{"formula": "scission of SiHF2* into SiHF* and F* on the (011) face of IrSi terminated by Si (axes b < a < c)", "xc": "harmonic transition-state theory on optB88-vdW//rev-vdW-DF2", "remark": "the same calculation in rev-vdW-DF2 missed its lab check on barriers; the saddle has no imaginary mode on a rigid slab; the barrier may be far too high, as the path may not begin at the reactant's lowest pose", "log10 k_fwd (s⁻¹) at 200 °C": 9.1, "log10 k_fwd (s⁻¹) at 300 °C": 9.7, "log10 k_fwd (s⁻¹) at 400 °C": 10.2, "log10 of the site-normalized backward rate constant in s⁻¹ at unit coverages, 300 °C": 7.5}
{"formula": "Cu", "sg": "Fm-3m", "case": "Mo on Cu's site at the top of the slip by 1/6[11-2] on (111)", "xc": "RPBE on r²SCAN geometries", "remark": "not checked against measurements", "E_seg at the site nearest the fault plane, negative for binding [eV]": 0.013, "ΔE_seg (most favorable site near the fault, negative = segregation favored) [eV]": -0.005}
{"formula": "Pca2₁ HfO2 with Y on 3.12% and Ta on 3.12% of the cation sites", "case": "σ = 0, Hf30YTaO64 SQS (one configuration), homogeneous P reversal through Pbcm, O anions traversing the metal planes", "xc": "r²SCAN", "remark": "the same calculation in r2SCAN+rVV10 missed its lab check; real films switch at far lower fields", "intrinsic coercive field from max. dE/dP along the path, forward switching [MV/cm]": 19.3, "intrinsic coercive field from the maximum slope of the switching path, backward [MV/cm]": 19.7}
{"formula": "carbon-doped oxide (SiCOH) with two CH3 for every three Si (amorphous Si27C18O45H54 model)", "case": "one Xe atom, at the bottleneck of one simulation cell, centered 1.8 Å from the nearest atom of the unperturbed glass, shortest guest–host contact Xe···H 2.89 Å", "xc": "r²SCAN+rVV10", "remark": "the glass is a bond-switching model; the top is approximate, as no saddle converged", "distance covered in the barrier-crossing hop [Å]": 6.2, "Δr_max of the glass atoms (initial to final state of the jump) [Å]": 2.0, "single-jump Ea from the less stable side (coarser settings) [eV]": 0.46, "ETS − E(deeper site) for that single hop at coarser settings [eV]": 0.68}